Crystal; Space group; Case; Functional; Remark; Result
m-HfO2; -; nearest-neighbor Ba_Hf–V_O pair, charge +1, spin 1/2, on the O site with 3 Hf at a mean 2.08 Å, about C1 symmetry, nucleus: Hf with 7 O at 2.05 to 2.19 Å, 2.07 Å from the atom with the most spin; r2SCAN on HSE06 geometries; "this charge is never the stable one; the isotropic part lacks core polarization"; "isotropic hyperfine coupling constant of ¹⁷⁷Hf -24.2 MHz; ¹⁷⁷Hf dipolar HFC A_dip (A∥ = A_iso + 2A_dip) 0.55 MHz"
2×1-reconstructed Si(001) with all other surface sites terminated by Cl; -; "reaction C2H2(g) → C2H2* (addition to dangling bonds; one C atom bonds to each site) at the two atoms of one dimer (bare Si and bare Si), 2.36 nm² cell"; HSE06-D3(BJ)//r2SCAN+rVV10 with a ωB97M-V cluster correction; not checked against measurements; "E_ads before reaction (negative = bound) -0.74 eV; relative energy of the product (non-interacting reactants taken as zero) -3.24 eV"
silicon vacancy near the interface between SiO2 and Si0.75Ge0.25(001) strained to the Si lattice; -; 7.8 Å into the Si0.75Ge0.25 from interface 1, at a site bonded to 1 Ge + 3 Si; TASK; "one site in one model; one charge is only metastable; the same calculation in HSE06 missed its lab check"; "ε(+2/+1) − E_VBM, Si0.75Ge0.25 -0.62 eV; ε(+1/0) − E_VBM, Si0.75Ge0.25 -0.34 eV"
a shorted capacitor of tetragonal (P4mm) PbZr0.5Ti0.5O3 (001) between V(001) electrodes; -; 16 cation planes thick, ending in (Zr,Ti)O2 below and PbO above, ordered alloy, bcc V strained to fit the film, single domain, polarized away from the top interface, planes counted from the interface that the polarization points away from; r2SCAN+rVV10; "not checked against measurements; the electrode is strained by up to 5.3%; an interface reacted"; "local density of states at the Fermi energy in cation plane 7 6e-06 per eV per cation; local density of states at the Fermi energy in cation plane 8 4.3e-06 per eV per cation; local density of states at the Fermi energy in cation plane 9 6e-06 per eV per cation; local density of states at the Fermi energy in cation plane 10 5e-05 per eV per cation; local density of states at the Fermi energy in cation plane 11 0.00020 per eV per cation; local density of states at the Fermi energy in cation plane 12 0.0039 per eV per cation"
corundum (Al2O3); -; nearest-neighbor Hf_Al–Hf_Al pair, charge 0, spin 1, about Ci symmetry, nucleus: Al with 6 O at 1.84 to 2.01 Å, 3.57 Å from the atom with the most spin, mean of 2 alike; HSE06 hybrid DFT; "the ground state is unsure; the isotropic part lacks core polarization"; "smallest-magnitude principal value of the ²⁷Al hyperfine tensor 5.90 MHz; intermediate-magnitude principal value of the ²⁷Al hyperfine tensor 6.10 MHz; aluminum-27 A-tensor principal value with the largest magnitude 7.35 MHz"
amorphous InGaO_x (In/Ga = 1/5); -; "Ga atom (bonded to 4 O; 3.39 Å from the defect) at an O vacancy holding one H (charge +1; as H on metal; the missing O was bonded to 1 In and 2 Ga; nearest metals Ga at 1.8 Å, In at 2.3 Å, Ga at 3.0 Å, Ga at 3.6 Å and Ga at 3.7 Å)"; r2SCAN meta-GGA; "such values missed their lab check; a learned potential made the glass; includes a lasting rearrangement of the glass"; "nuclear quadrupole coupling constant C_Q of ⁷¹Ga -18.1 MHz; quadrupole asymmetry parameter η 0.57"
CH3CHOH on Ir(111) with 1.9 preadsorbed MeCp ligands per nm²; -; 1.61 nm² cell; r2SCAN+rVV10//rev-vdW-DF2; "the same calculation in rev-vdW-DF2 missed its lab check on clean surfaces; the clean surface's cell may differ in width"; weakening of adsorption relative to the clean surface (positive if weaker) 0.20 eV
Si–O bond cleavage in Si(OH)2F-OSiH3 (a cluster model of SiO2) by HF2⁻ in aqueous solution; -; 2 further explicit waters, etchant at 1 mol/L, associative path; ωB97M-V/SMD//B3LYP-D4; "this method missed its lab check; in ωB97M-V/SMD it lies below a neighboring minimum, so is no barrier from that side; the vibrations don't confirm a saddle"; G_rel of the 2nd TS (H transfer, 25 °C, reference: reactants at infinite separation) 19.9 kJ mol⁻¹
a-In2O3; -; O atom (bonded to 3 In at 2.04 to 2.11 Å) (the lower in coupling of 2 such), defect-free, quenched sample 7; LAK on r2SCAN geometries; "such values missed their lab check; a learned potential made the glass"; nuclear quadrupole coupling constant C_Q of ¹⁷O 4.60 MHz
InN; -; C_In, charge +1, C relaxed off the site, no free-carrier scattering, averaged over directions; PBEsol (partly with r2SCAN force constants) + T-matrix and Boltzmann transport; "the same calculation in r2SCAN missed its lab check on dopants that give free carriers; the defect's scattering is probably a little low; from a small supercell, whose images affect the defect strongly; the host's gap nearly or wholly closes in this functional"; "kL (300 K, defect conc. 1e17 cm⁻³) 111 W/(m K); phonon thermal conductivity at 300 K and a defect density of 1 × 10¹⁸ cm⁻³ 103 W/(m K); kL (300 K, defect conc. 1e19 cm⁻³) 69.0 W/(m K); κph (T = 300 K, N_def = 1 × 10²⁰ cm⁻³) 25.0 W/(m K)"
amorphous mixed oxide of indium, gallium and zinc in the atomic proportions 3:2:1; -; "O atom (bonded to 2 In and 1 Ga; 3.03 Å from the defect) at an O vacancy (charge +2; the missing O was bonded to 4 In; nearest metals In at 2.4 Å, In at 2.4 Å, In at 2.6 Å, In at 2.7 Å and Ga at 3.3 Å)"; r2SCAN meta-GGA; "such values missed their lab check; a learned potential made the glass; includes a lasting rearrangement of the glass"; "nuclear quadrupole coupling constant C_Q of ¹⁷O 5.18 MHz; quadrupole asymmetry parameter η 0.36"
β-Si3N4(0001) with 6.0 × 10¹⁴ NH2/cm² and 6.0 × 10¹⁴ NH/cm²; -; "etch step (*N)2(*NH)SiF + HF(g) + H2O(g) → (*N)2SiF2···*NH2 + H2O(g) (HF adding across the Si-N back bond (to *NH), with H2O as the proton's relay; biaxially strained by -2%), 1.44 nm² cell"; rev-vdW-DF2//r2SCAN+rVV10; "r2SCAN+rVV10 missed its lab check on barriers; other bonds change too"; "intrinsic activation barrier (referenced to the adsorbed reactants) 1.29 eV; TS energy relative to isolated reactants 0.01 eV; reverse activation energy from an intermediate 0.75 eV; overall energy barrier (largest increase from any state to a subsequent one, including desorption) 1.52 eV"
RuSi; Pm-3m; in shear on (110) along [1-10], other stresses relaxed; r2SCAN meta-GGA; "not checked against measurements; in r2SCAN an instability sets in before the peak"; critical engineering shear strain at the stress peak 15.9 %
AlN; P63mc; Se replacing N at an edge-type threading dislocation with an a-type Burgers vector, Burgers vector 1/3⟨11-20⟩, line along [0001], glide plane (1-100), core structure: 4 ring, one defect per 10.0 Å of line; r2SCAN meta-GGA; -; "nearest-neighbor distance of Se in bulk, q = +1 2.28 Å; q_Löwdin(Se), bulk, defect charge +1 -0.15 e"
reaction CoCp2* → Co(cyclo[CCHCHCHCH])(Cp)* + H* on Co/Si-terminated CoSi(100) precovered with 6.4 Cl per nm²; -; 1.56 nm² cell; RPBE//rev-vdW-DF2; any barrier to entering the layer is left out; apparent activation energy relative to the gas-phase reactant 0.57 eV
fluorinated monoclinic HfO2(-111), with 18.3 F per nm²; -; "reaction Hf* + 4 F* + 2 PMe3(g) → Hf vacancy + HfF4(PMe3)2(g) at a top Hf atom (originally bonded to 6 F; already out on the surface, 6.3 Å from its lattice site), in a rebuilt form of the surface, 1.31 nm² cell"; HSE06-D3(BJ)//r2SCAN+rVV10; "not checked against measurements; the surface has many rebuilt forms, and lower ones may exist; the surface is metastable, as it has a lower form"; overall reaction energy per atom removed 0.73 eV